First-principles data

[r2SCAN] Li3MgHf8Zr4N16 (C2/m): magnetic moment = 0.00 μB/atom